First-principles data

DD-RSH-CAM with spin-orbit coupling gives cotunnite (plumbous chloride) (space group Pnma) a calculated band gap of 4.93 eV. Experiment gives it a band gap of 4.88 eV (orthorhombic, 298 K). HSE06 predicts that KBS<sub>2</sub>O<sub>8</sub> (space group I-4) has a calculated minimum direct band gap of 8.25 eV. PBE gives SnFeSe<sub>2</sub> (space group P2<sub>1</sub>/c) a formation enthalpy of -0.33 eV atom⁻¹. r²SCAN gives Ni<sub>2</sub>Ta<sub>2</sub>Ti<sub>3</sub>B<sub>11</sub> (space group Imm2) an average volume per atom of 9.0 Å3/atom. PBE predicts that VCaF<sub>5</sub> (space group C2/c) has a calculated band gap of 0.35 eV. HSE06 predicts that Ag<sub>2</sub>SrSiS<sub>4</sub> (space group I-42m) has a calculated minimum direct band gap of 2.45 eV, a volumetric mass density of 4.30 g/cm3 and an energy relative to the most stable decomposition products of -19 meV/atom. When Ag2SrSiS4 (I-42m) is measured, the density is 4.379 g/cm³ (tetragonal, X-ray density). r²SCAN gives IrCu<sub>3</sub>Sr<sub>4</sub>O<sub>12</sub> (space group Im-3m) an average volume per atom of 11.7 Å3/atom. r2SCAN+rVV10 gives NaRuO2 (space group P-1) (no spin) a volumetric mass density of 6.18 g/cm3 and a cohesive energy of 4.75 eV atom⁻¹. r2SCAN+rVV10 predicts that ThGdTe<sub>6</sub> (space group Amm2) has a largest atom-resolved magnetic moment of 7.07 μB, a saturation magnetization of 0.00 T, an abs(P(E<sub>F</sub>)) of 0.0 % and an energy change from FM to the most stable non-FM ordering of -6 meV per magnetic atom. r2SCAN+U predicts that CoTlCl<sub>4</sub> (space group P1) has an average volume per atom of 28.3 Å3/atom. PBE gives Al<sub>2</sub>EuCs<sub>4</sub>Te<sub>6</sub> (space group C2/m) a formation enthalpy of -0.99 eV atom⁻¹. r²SCAN gives LiOsB (space group Fdd2) a bulk modulus K of 158 GPa.